We ran PBE0-D3(BJ)//ωB97X-D3(BJ) on the gas-phase reaction CoCp(CO)2 + SiH(OSiH3)3 → CoH(CO)2 + Si(OSiH3)3(cyclo[CHCHCHCHCH]) (second reactant: a molecular model of a hydride; surface modeled: silica) (remark: not checked against measurements; the saddle lies below the separated products) and found that its enthalpy of activation at 298 K (triplet pathway, from separated reactants) is 123.9 kJ mol⁻¹.

We ran r²SCAN-D4//ωB97X-D3(BJ) on the gas-phase insertion reaction of SiF2 with SiH(CH3)3 giving CH3Si(CH3)2SiHF2 and found that its enthalpy of reaction at 298 K is -139.2 kJ mol⁻¹.